crystal & space group & case & method & remark & formation energy [eV] \\
\hline
Ti3Co3Ge2Si & P3 & neutral Ge vacancy (next to 3 Co and 6 Ti), 27-atom cell, from the pure elements & rev-vdW-DF2 & doubtful: it includes the strain energy of another functional's geometry & 2.51 \\
AlGa3Sb4 & R3m & neutral antimony vacancy defect (Vac_Sb) (site 3 of 4), 32-atom supercell, referenced to the pure elements & PET-OMat-S (machine-learned potential) & - & 2.58 \\
SnPbTe2 & Cmmm & neutral tellurium vacancy defect (Vac_Te) (next to 2 Pb and 4 Sn), biaxially strained by -1% in the (110) plane ({100} in cubic notation), cell of 32 atoms, elemental reference states & PET-MAD-S 1.6 (machine-learned potential) & - & 2.15 \\
Re3WB8 & Cm & neutral boron vacancy defect (Vac_B) (site 4 of 4), 24-atom supercell, referenced to the pure elements & DFT-PBEsol & - & 3.29 \\
Ga2TeSe & P-6m2 & neutral lithium in an interstitial position (Li_i), 32-atom supercell, referenced to the pure elements & PET-OMAD-S+D3(BJ) (machine-learned potential) & - & -0.82 \\
rh-In2O3 & - & neutral oxygen vacancy defect (Vac_O), 30-atom cell, O-rich growth conditions & DFT-PBEsol & - & 3.84 \\
La4Se3O4 & Amm2 & neutral La vacancy (site 1 of 3), 33-atom cell, from the pure elements & DFT-PBEsol & doubtful & 9.93 \\
NbO & Pm-3m & neutral hydrogen in an interstitial position (H_i), 24-atom cell, O-rich growth conditions & DFT-PBEsol & - & -0.52 \\